DFT results

r2SCAN run on amorphous InGaZnO4 (a-InGaZnO4), O atom (bonded to 1 Ga and 3 Zn at 1.89 to 2.00 Å), pristine, quenched model 6 (remark: such values missed their lab check; a learned potential made the glass; the sign means little, as η is near 1) finished: NQCC C_Q for ¹⁷O = 1.91 MHz, asymmetry parameter of the nuclear quadrupole interaction = 0.95